Calculated properties

[r2SCAN] KSc4GeAs2Te2 (R-3m, rhombohedral): elastic shear modulus = 29 GPa, Young's modulus (Y) = 75 GPa
[r2SCAN] half-Heusler ScPtSb (F-43m): elastic shear modulus = 60 GPa, Young's modulus (Y) = 156 GPa
[r²SCAN+rVV10] YBi2ScO8 (P2/c): elastic shear modulus = 50 GPa, Young's modulus (Y) = 129 GPa
[r2SCAN] ZnTa3S6 (P6322, hexagonal): elastic shear modulus = 48 GPa, Young's modulus (Y) = 122 GPa
[r2SCAN] RuIr2Ge7 (I4/mmm, tetragonal): elastic shear modulus = 78 GPa, Young's modulus (Y) = 202 GPa
[r2SCAN] In2Mo3O12 (C2/c, monoclinic): elastic shear modulus = 22 GPa, Young's modulus (Y) = 55 GPa
[r2SCAN] Mg2RuF6 (P42/mnm, tetragonal): elastic shear modulus = 38 GPa, Young's modulus (Y) = 103 GPa
[r2SCAN] Ag24GaSi7O32 (R3, rhombohedral): elastic shear modulus = 24 GPa, Young's modulus (Y) = 66 GPa